Simulation summary

Calculations on GaEt3 adsorbed on α-cristobalite SiO2(101) with 4.9 single silanols per nm² (intact molecule, surface coverage 0.61 nm^-2) with r2SCAN+rVV10 yield a shortest bond from adsorbate Ga to surface O of 2.21 Å and a largest change in Ga–C bond distance upon adsorption of 0.028 Å. Calculations on Ga(NEt2)3 adsorbed on hydroxylated α-Al2O3(0001), with 15.3 bridging OH per nm² (coverage 0.73 per nm², intact) with r2SCAN+rVV10 (remark: a bond of the surface opens) yield a shortest bond from adsorbate Ga to surface O of 2.04 Å, a closest H···N hydrogen-bonding contact, surface O-H as donor of 1.80 Å, a largest change in Ga–N bond distance upon adsorption of 0.111 Å, a largest change in C–N bond distance upon adsorption of 0.031 Å and a largest change in C–H bond distance upon adsorption of -0.010 Å.